Calculated properties

Task: estimate the r²SCAN+rVV10 result for C14H16O2Pd (space group C2221).
Answer: nearest-neighbour H–C distance 1.09 Å, nearest-neighbour C–O distance 1.25 Å and nearest-neighbour Pd–C distance 2.20 Å

Q: What does r²SCAN+rVV10 give for GeSF2 (space group Pnna)?
A: The nearest-neighbour Ge–F distance is 1.72 Å and the nearest-neighbour Ge–S distance is 2.20 Å.

Q: What does r2SCAN give for ordered Hf0.75Zr0.25Zn2 (space group P3m1)?
A: The smallest zinc–zinc separation d_min is 2.52 Å, the nearest-neighbour Hf–Zn distance is 3.00 Å and the nearest-neighbour Zr–Zn distance is 3.01 Å.

Q: What does r2SCAN give for intermetallic Sr3Rh4Ga2 (space group C2/m)?
A: The nearest-neighbour Rh–Ga distance is 2.50 Å and the nearest-neighbour Sr–Rh distance is 3.07 Å.

Q: What does r2SCAN give for EuAg3P2S8 (space group C2/c)?
A: The nearest-neighbour P–S distance is 2.03 Å, the nearest-neighbour Ag–S distance is 2.54 Å and the nearest-neighbour Eu–S distance is 2.90 Å.

Task: estimate the r²SCAN+U result for MgMn5Cr(PO4)6 (space group P1).
Answer: nearest-neighbour P–O distance 1.50 Å, nearest-neighbour Mn–O distance 1.85 Å, nearest-neighbour Cr–O distance 1.90 Å and nearest-neighbour Mg–O distance 2.03 Å

Q: What does r2SCAN give for lanthanum scandium tin carbide (La2ScSnC) (space group P4/mmm)?
A: The nearest-neighbour Sc–C distance is 2.31 Å, the nearest-neighbour La–C distance is 2.63 Å and the nearest-neighbour La–Sn distance is 3.50 Å.

Task: estimate the r2SCAN result for cesium silver fluoride (Cs3Ag2F9) (space group P-3m1).
Answer: nearest-neighbour Ag–F distance 2.03 Å and nearest-neighbour Cs–F distance 3.06 Å